DFT results

| crystal | case | method | remark | log10(equilibrium coverage) of the molecularly adsorbed species at 250 °C, as a fraction of sites and with reactions neglected |
|---|---|---|---|---|
| a-SiO$_2$ slab with 4.1 surface OH per nm² | trihydrido(trimethylamine)aluminium adsorbed, 1.45 nm² cell, gas at 10 Pa | transition-state theory on ωB97M-V//r2SCAN+rVV10 | not checked against measurements; one patch of a glass that a learned potential made; the slab has a lower form | -2.7 |
| a-HfO$_2$ slab with 6.7 surface OH per nm² | tetrakis(dimethylamido)hafnium adsorbed on a full inhibitor layer of 1-hexyne (bound by BuCCH + OH* → C6H9* + H2O; 5.0 per nm²), less one molecule per cell,, 1.19 nm² cell, gas at 10 Pa | transition-state theory on rev-vdW-DF2//r2SCAN+rVV10 | not checked against measurements; one patch of a glass that a learned potential made; with estimated vibrations | -9.4 |
| clean TiN (100) facet | dicarbonyl(cyclopentadienyl)(ethyl)ruthenium adsorbed on a full inhibitor layer of butanethiol (bound by BuSH → C4H9S* + ½ H2; 5.6 per nm²), less one molecule per cell,, 1.78 nm² cell, gas at 10 Pa | transition-state theory on rev-vdW-DF2//r2SCAN+rVV10 | not checked against measurements; its electronic state is in doubt; the reference layer relaxed to a lower form; with estimated vibrations | -10.8 |
| W(110) (clean surface) | Mo(CO)6 adsorbed on a full inhibitor layer of (dimethylamino)dimethyl(octyl)silane (bound by SiMe2(nOct)(NMe2) → SiC11H26N* + CH3*; 1.3 per nm²), 1.48 nm² cell, gas at 10 Pa | transition-state theory on r2SCAN+rVV10 | not checked against measurements; it binds more strongly between the inhibitors; with estimated vibrations | -6.9 |
| bare Cu(111) | Co(CO)3(NO) adsorbed on a full inhibitor layer of butanethiol (bound by BuSH → C4H9S* + ½ H2; 6.1 per nm²), less one molecule per cell,, 1.48 nm² cell, gas at 10 Pa | transition-state theory on rev-vdW-DF2//r2SCAN+rVV10 | not checked against measurements; with estimated vibrations | -9.6 |
| Ru(0001) (clean surface) | dicarbonyl(cyclopentadienyl)cobalt adsorbed on a full inhibitor layer of acetic acid (bound by AcOH → C2H3O2* + ½ H2; 7.6 per nm²), 1.57 nm² cell, gas at 10 Pa | transition-state theory on rev-vdW-DF2//r2SCAN+rVV10 | not checked against measurements; with estimated vibrations | -10.4 |